{"formula": "wurtzite AlN", "sg": "P6_3mc, #186", "case": "Y–Zr defect pair (Y_Al–Zr_Al), charge 0, spin 1/2, about Cs symmetry, nucleus: Al with 4 N at 1.87 to 1.93 Å, 3.0 Å from the atom with the most spin", "xc": "r2SCAN on HSE06 geometries", "remark": "the isotropic part lacks core polarization", "isotropic ²⁷Al HFCC [MHz]": 30.5, "axial part b of the aluminum-27 hyperfine interaction (A∥ = A_iso + 2b) [MHz]": 1.01}